Calculated properties

[r2SCAN] Hf3PbC2 (P63/mmc): ΔHf = -0.88 eV atom⁻¹